DFT results

According to RPBE on rescaled r²SCAN geometries, Cl trapped at a vacancy of N in Ti2AlN (space group P63/mmc) (remark: not checked against measurements) has a log10 of the vacancy-to-host-atom ratio at which half of the chlorine is trapped at 100 °C of -29.1, a log10 of the vacancy-to-host-atom ratio at which half of the chlorine is trapped at 400 °C of -16.2 and a log10 of the vacancy-to-host-atom ratio at which half of the chlorine is trapped at 800 °C of -10.3. At the PBEsol on rescaled r²SCAN geometries level, Cl bound to the Ti vacancy in titanium monoaluminide (space group #123) (remark: not checked against measurements; run without spin, though r2SCAN would give the crystal moments) shows a log10 of the vacancy-to-host-atom ratio at which half of the chlorine is trapped at 100 °C of -35.0, a log10 of the vacancy-to-host-atom ratio at which half of the chlorine is trapped at 400 °C of -20.1 and a log10 of the vacancy-to-host-atom ratio at which half of the chlorine is trapped at 800 °C of -13.1. According to RPBE on rescaled r²SCAN geometries, Cl bound to the Si vacancy in tungsten silicide (space group #139) (remark: not checked against measurements) has a log10 of the vacancy-to-host-atom ratio at which half of the chlorine is trapped at 100 °C of -83.8, a log10 of the vacancy-to-host-atom ratio at which half of the chlorine is trapped at 400 °C of -46.6 and a log10 of the vacancy-to-host-atom ratio at which half of the chlorine is trapped at 800 °C of -29.3. According to PBEsol on rescaled r²SCAN geometries, Cl bound to the Hf vacancy in hafnium diboride (space group #191) (remark: not checked against measurements) has a log10 of the vacancy-to-host-atom ratio at which half of the chlorine is trapped at 100 °C of -107.5, a log10 of the vacancy-to-host-atom ratio at which half of the chlorine is trapped at 400 °C of -60.1 and a log10 of the vacancy-to-host-atom ratio at which half of the chlorine is trapped at 800 °C of -38.1.